InGa₂AlO₆(100) surface [C2/c, monoclinic], t_film = 9.3 Å | sX-LDA | electron affinity 4.6 eV
Ga₅AlP₄As₂(010) surface [Cm, monoclinic], t_film = 11.7 Å | HSE06 | electron affinity 4.0 eV
CdSnWO₆(100) surface [P4₂nm, tetragonal], t_film = 4.8 Å | HSE06 | electron affinity 4.1 eV
4H-germanium(101̄1) surface, hydrogen-terminated film, 10.9 Å thick | HSE06 | electron affinity 3.4 eV
MgBe₂N₂(101̄1) surface [P3̄m1, trigonal], t_film = 13.6 Å | HSE06 | electron affinity 0.9 eV
CdClI, atomically thin sheet | r2SCAN | electron affinity 3.4 eV
SrNiF₆(112̄0) surface [R3̄m, rhombohedral], t_film = 3.6 Å | HISS | electron affinity 6.4 eV
BaCaZnAs₂(110) surface [Cmc2₁, orthorhombic], t_film = 8.4 Å | PBEsol | electron affinity 1.9 eV
Al2GaP2As [Imm2], (010) surface, 7.8 Å film | PBEsol | electron affinity 4.4 eV
K₂Hg₂AsSb(112̄0) surface [P3m1, trigonal], t_film = 7.0 Å | HSE06 | electron affinity 3.4 eV
LaHCl2 [R3m], sheet, 1 layer | HISS+SOC | electron affinity 2.4 eV
SrBeAsH(112̄0) surface [P3m1, trigonal], t_film = 9.9 Å | PBEsol+D3(BJ) | electron affinity 2.9 eV
KO [Cmce], (110) surface, 7.2 Å film | PBEsol+D3(BJ) | electron affinity 1.0 eV
SrNiF4, (010) film, about 7 Å thick (on the ordered crystal's own axes), with Br for the outermost F | vdW-DF-cx | electron affinity 5.8 eV
K₂OsO₂Cl₄(101) surface [I4/mmm, tetragonal], t_film = 10.8 Å | PBEsol | electron affinity 4.4 eV
V2S3 [R-3c], (10-11) surface, 7.0 Å film | r2SCAN (remark: doubtful) | electron affinity 5.3 eV